DFT results

amorphous In-Ga-Zn-O (In:Ga:Zn = 4:2:3), In atom (neighbours O at 2.02, 2.15, 2.15, 2.23 and 2.37 Å; nearest metal Zn at 2.96 Å; 2.27 Å from the defect) at an O vacancy with one H 3.5 Å away (charge 0; as H on metal; the missing O was bonded to 1 In, 1 Ga and 2 Zn; the metals nearest to the vacant site are In at 1.7 Å, In at 2.2 Å, In at 2.3 Å, Zn at 2.9 Å and Ga at 3.4 Å)
functional: LAK on r2SCAN geometries
remark: not checked against measurements; a learned potential made the glass; the isotropic part lacks core polarization; this form is never the stable one in HSE06
A_iso(¹¹⁵In): 469 MHz
weakest principal hyperfine coupling to the indium-115 nucleus: 430 MHz
intermediate-magnitude principal value of the ¹¹⁵In hyperfine tensor: 431 MHz
largest-magnitude principal value of the ¹¹⁵In hyperfine tensor: 545 MHz

amorphous InGaZnO4 of low density (4.75 g/cm³), In atom (neighbours O at 2.10, 2.20, 2.21 and 2.22 Å; nearest metal Ga at 3.07 Å; 3.54 Å from the defect) with the most spin in its sphere at interstitial H (charge 0; as a hydroxyl; nearest metals Ga at 2.4 Å, Zn at 2.6 Å, In at 2.7 Å, Ga at 3.2 Å and Zn at 3.2 Å)
functional: LAK on r2SCAN geometries
remark: not checked against measurements; a learned potential made the glass; it may ionize in a larger cell; the isotropic part lacks core polarization
A_iso(¹¹⁵In): 5881 MHz
weakest principal hyperfine coupling to the indium-115 nucleus: 5790 MHz
intermediate-magnitude principal value of the ¹¹⁵In hyperfine tensor: 5795 MHz
largest-magnitude principal value of the ¹¹⁵In hyperfine tensor: 6058 MHz